First-principles data

r²SCAN+rVV10 predicts that C5H9NO4 (Ibam) has a hole effective mass along c of 8.8 m_e, an effective hole mass parallel to b of 9.7 m_e and an effective hole mass parallel to a of 21 m_e.
r²SCAN+rVV10 predicts that C20H28Cu3N4O16 (P-1) has a [111] hole mass of 1.4 m_e.
r²SCAN predicts that Ag2MgNpS4 (P2/m) has a hole effective mass along a direction 6° from [101] of 0.48 m_e, an effective hole mass parallel to b of 1.4 m_e and a hole effective mass along a direction 7° from [10−1] of 3.1 m_e.
r²SCAN predicts that Cd2Sb2O7 (Imma) has an effective hole mass parallel to b of 1.9 m_e, an effective hole mass parallel to a of 2.0 m_e and a hole effective mass along c of 3.0 m_e.